| Compound | Symmetry | Theory | Result | observed |
|---|---|---|---|---|
| ZrSi2 | Fddd | r²SCAN | calculated energy band gap 0.0 eV | ZrSi2 (phase not stated): band gap 0 eV (metallic, no gap) |
| Y5Ir4Ag | P4/mmm, No. 123 | r²SCAN | mean Bader atomic volume of yttrium 14.3 Å³; mean Bader atomic volume of iridium 27.0 Å³; mean Bader atomic volume of silver 27.8 Å³ | - |
| Ni2Pt5Ge | Pbam, No. 55 | r²SCAN | size of the spin moment per nickel atom with spin-orbit interaction included 1.00 μB | - |
| In6Ga8Sn | R-3, No. 148 | r²SCAN | imaginary part of the dielectric constant due to interband transitions at 3 eV 11; imaginary part of the dielectric constant due to interband transitions at 5 eV 2.5 | - |
| KSrInTe3 | Cmcm | r²SCAN+rVV10 | volume per atom 38 A^3/atom | - |
| KCd2AtO6 | R3 | r²SCAN shifted to the HSE06 gap | calculated absorption onset energy minus bandgap 0.75 eV; lowest photon energy with direct absorption coefficient α_dir ≥ 10 μm⁻¹ 2.86 eV; absorption coefficient at 589 nm from direct transitions 0.31 per μm; ideal PCE at 0.5 μm absorber thickness (direct transitions only) 12.3 % | - |
| Tm6Zn23 | Fm-3m, No. 225 | r²SCAN | ⟨q_Bader⟩(Tm) 1.38 e; ⟨q_Bader⟩(Zn) -0.35 e | - |
| Zn4Ga4Al3 | P-1, No. 2 | r²SCAN | elastic modulus c44 22.9 GPa; elastic modulus c55 22.0 GPa; elastic modulus c66 7.5 GPa; elastic modulus c14 -5.2 GPa; elastic modulus c15 1.0 GPa; elastic modulus c16 1.5 GPa | - |
| CuReBr6 | C2/m | r²SCAN+rVV10 | magnetic moment per atom 0.0 μ_B/atom | - |
| Hf4AuC2As | P-6m2 | r²SCAN | shortest Hf–C bond length 2.30 angstrom; shortest Hf–As bond length 2.71 angstrom; shortest Hf–Au bond length 2.91 angstrom | - |
| Gd2MgO2Se2 | P4_2/nmc, No. 137 | r²SCAN shifted to the HSE06 gap | static index of refraction (electronic only) 2.29; high-frequency relative permittivity 5.26; refractive index at 589 nm 2.39; double refraction at long wavelengths 0.087; Δn at 589 nm 0.106; νd 18 | - |
| Ag5ScF8 | C2, No. 5 | r²SCAN | Pugh ratio (K/G) 7.75; vl 3.40 km/s; transverse acoustic velocity 1.13 km/s; vm 1.28 km/s; Debye temperature 156 K; minimum lattice thermal conductivity 0.53 W/(m K) | - |
| Zr3Ti3Ge2P | P-62m, No. 189 | r²SCAN | enthalpy of formation -1.0 eV per atom | - |
| V2Mn3CoGa2 | R3m, No. 160 | r²SCAN with spin–orbit coupling | mL(Co) with spins along the c direction 0.068 μB; orbital magnetic moment of cobalt with spins along the a axis 0.083 μB | - |
| FeRu2(CO)6Cl6·8H2O | P-1, No. 2 | r²SCAN+U+rVV10 | on-site magnetic moment m_Fe 3.51 μB | - |
| Na2CeI6 | R-3, No. 148 | HSE | calculated energy band gap 1.9 eV | - |
| Na2InPuBr8 | P2/m | r²SCAN+rVV10 | size of the spin moment per plutonium atom with spin-orbit interaction included 4.61 μB | - |
| LaMg3Pd2 | C2/m | r²SCAN | width of the hyperbolic region 0.00 eV; mean imaginary part of the interband dielectric function from 800 to 2500 nm 50 | - |
| AuVS2 | R-3m | r²SCAN | size of the spin moment per vanadium atom with spin-orbit interaction included 1.59 μB | - |
| Sn2GeI6 | P-31m, No. 162 | r²SCAN+rVV10 shifted to the HSE06 gap | ordinary refractive index at 589 nm 3.03; nc(589 nm) 2.88 | - |
| Ba4Au3 | C2/m | r²SCAN | Ba 5p electron count per atom (filled states) 6.0; EF-referenced center of mass of the occupied Ba 5p partial DOS -14.47 eV; Au 5d electron count per atom (filled states) 9.9; EF-referenced center of mass of the occupied Au 5d partial DOS -4.77 eV | - |
| CaP2 | P2_1/c, No. 14 | r²SCAN | me* at 10° from c 0.52 m0; conduction-band effective mass 10° off the bc-plane normal 1.0 m0; me* along b 1.1 m0 | - |
| ZrTi2TaN4 | P2/m, No. 10 | r²SCAN | N 2p electron count per atom (filled states) 4.2; EF-referenced center of mass of the occupied N 2p partial DOS -5.83 eV | - |
| Ga2TiF8 | C2/m | r²SCAN+U shifted to the HSE06 gap | n at 589 nm along the indicatrix axis 23° from the crystallographic c axis 1.70; principal refractive index at 589 nm (26° from a) 1.72; refractive index n along [010] at λ = 589 nm 1.88 | - |
| La4RuPd2 | C2/m, No. 12 | r²SCAN | imaginary part of the dielectric constant due to interband transitions at 0.5 eV 65; imaginary part of the dielectric constant due to interband transitions at 0.75 eV 42; imaginary part of the dielectric constant due to interband transitions at 1 eV 31; imaginary part of the dielectric constant due to interband transitions at 1.25 eV 28; imaginary part of the dielectric constant due to interband transitions at 1.5 eV 23; imaginary part of the dielectric constant due to interband transitions at 2 eV 19 | - |
| AgMnCr4Se8 | F-43m, No. 216 | HSE | calculated energy band gap 0.0 eV | - |
| KS2AtO8 | C2/m, No. 12 | r²SCAN | mean Bader atomic volume of potassium 19.8 Å³; mean Bader atomic volume of sulfur 3.7 Å³; mean Bader atomic volume of astatine 28.2 Å³; mean Bader atomic volume of oxygen 17.0 Å³ | - |
| Y7SiS5 | Cmcm, No. 63 | HSE | calculated energy band gap 0.0 eV | - |
| CuSn2SeS3 | R-3m, No. 166 | r²SCAN | shortest Cu–S bond length 2.27 angstrom; shortest Cu–Se bond length 2.55 angstrom; shortest Sn–S bond length 2.64 angstrom | - |
| C4H6O6 | P21 | r²SCAN+rVV10 | pressure coefficient of the band gap dE_g/dP -66.4 meV/GPa; calculated dE_g/d ln V 1.29 eV; calculated derivative of the smallest direct gap with respect to ln V 1.20 eV; bulk modulus of elasticity 19.4 GPa | - |
| SrIr4In8 | I4/mmm, No. 139 | r²SCAN | ρλ product along the least favorable axis 22.6 ×10⁻¹⁶ Ω m² | - |
| Ca4BiAsO | I4mm, No. 107 | r²SCAN | incompressibility 51 GPa | - |